DFT (r2SCAN) run on Sr2Zn2OSe2F2 (I4/mmm) finished: ε(0) = 23
optB88-vdW run on Zn3Pd2 (P-3m1) (remark: doubtful: the pseudopotential, basis or grid may have caused an error; without LO-TO splitting) finished: ω_max(Γ) = 215 1/cm
WC run on Zn2Pb2S3Te (P3m1) finished: mean atomic volume = 28 Å³/atom
DFT (r2SCAN) run on Fr2TlInBr6 (Fm-3m) finished: ε(0) = 13